Calculated properties

Q: What does PBEsol give for diffusion of the pair of substitutional Cl and a vacancy on Si sites along the coincidence interface of tetragonal MoSi2(110) with Ti-terminated TiN(111) (4:9 supercell match, relative rotation 0.1°, with the strain (0.9% and 0.6%) applied to TiN) (remark: the same calculation in r2SCAN missed its lab check; an idealized interface)?
A: The energy of the defect at the boundary minus that of the same defect in bulk MoSi<sub>2</sub> is -2.32 eV.